compound, case, functional, remark, result
diamond cubic Si, "gold-carbon pair (Au_{Si}–C_{Si}), charge +1, Cs but nearly C3v symmetry, local vibrational mode: the 2nd highest of 2", PBEsol at r2SCAN's lattice, -, harmonic wavenumber for a supercell of 64 lattice sites with single-k-point sampling 610 cm^-1
amorphous SiO2 with 4.1 Si-CH3 per nm², "band of the symmetric Si-C stretch of CH3 bonded to Si (mixed with the rock of CH3 bonded to Si; motion of the slab's own bonds; one mode per cell), simulation cell of 1.5 nm²", PBEsol, "such values missed their lab check in r2SCAN+rVV10; one small patch, and a learned potential made the glass; less sure, as it couples to atoms that were held", vibrational frequency in the harmonic approximation 677 cm^-1